First-principles data

## beta-B3Ba3O9Y
DFT-r2SCAN results
Ba phonon band center: 103 1/cm
Y phonon band center: 189 1/cm
B phonon band center: 888 1/cm
O phonon band center: 444 1/cm

## monoclinic barium lanthanum ruthenium oxide (Ba4LaRu3O12) (C2/m)
DFT-r2SCAN results
Ba phonon band center: 86 1/cm
La phonon band center: 151 1/cm
Ru phonon band center: 258 1/cm
O phonon band center: 368 1/cm

## trigonal BaO6PtSb (P312)
DFT-r2SCAN results
centroid of the phonon DOS: 345 1/cm
Debye temperature from the mean lattice vibrational frequency: 661 K
maximum phonon gap: 94 1/cm
ZPE: 64.1 meV atom⁻¹
c_v at 298 K: 0.314 kJ/(kg K)

## Na4BiPu3S8 (R-3m)
DFT-r2SCAN results
Na phonon band center: 142 1/cm
Bi phonon band center: 77 1/cm
Pu phonon band center: 85 1/cm
S phonon band center: 204 1/cm